α-Al2O3, C(O)–Y(Al) complex, charge -1, spin 1/2, about C1 symmetry, nucleus: Y with 5 O at 2.07 to 2.29 Å and 1 C at 2.20 Å, part of the defect, 2.2 Å from the atom with the most spin
functional: DD-PBE0 on HSE06 geometries
remark: the isotropic part lacks core polarization
isotropic hyperfine constant a of yttrium-89: -94.2 MHz
⁸⁹Y dipolar hyperfine coupling constant T (A∥ = A_iso + 2T): -10.9 MHz

tetragonal GeO2, Y(Ge), charge 0, spin 1/2, about Cs symmetry, nucleus: Y with 8 O at 2.05 to 3.02 Å, part of the defect, 2.3 Å from the atom with the most spin
functional: r2SCAN on HSE06 geometries
remark: the isotropic part lacks core polarization
isotropic hyperfine constant a of yttrium-89: 3.53 MHz
⁸⁹Y dipolar hyperfine coupling constant T (A∥ = A_iso + 2T): 0.18 MHz

cubic O3Y2, F(O)–Vac(O) complex, charge 0, spin 1/2, about C1 symmetry, nucleus: Y with 5 O at 2.21 to 2.36 Å, 3.88 Å from the atom with the most spin
functional: PBEsol on HSE06 geometries
remark: hardly checked against measurements for such a metal; the orbital term is left out, and may be large; the isotropic part lacks core polarization
isotropic hyperfine constant a of yttrium-89: 3.67 MHz
⁸⁹Y dipolar hyperfine coupling constant T (A∥ = A_iso + 2T): -2.57 MHz

wurtzite AlN, Li(Al)–Y(Al) complex, charge -1, spin 1/2, about Cs symmetry, nucleus: Y with 5 N at 2.15 to 2.70 Å, part of the defect, 2.16 Å from the atom with the most spin
functional: DFT-HSE06
remark: the isotropic part lacks core polarization
isotropic hyperfine constant a of yttrium-89: -8.37 MHz
⁸⁹Y dipolar hyperfine coupling constant T (A∥ = A_iso + 2T): -5.78 MHz

A-type La2O3, N(O)–Y(La) complex, charge 0, spin 1/2, on the O site with 6 La at a mean 2.73 Å, about Cs symmetry, nucleus: Y with 6 O at 2.24 to 2.73 Å and 1 N at 2.69 Å, part of the defect, 2.69 Å from the atom with the most spin
functional: DD-PBE0 on HSE06 geometries
remark: the isotropic part lacks core polarization
isotropic hyperfine constant a of yttrium-89: 3.93 MHz
⁸⁹Y dipolar hyperfine coupling constant T (A∥ = A_iso + 2T): -0.52 MHz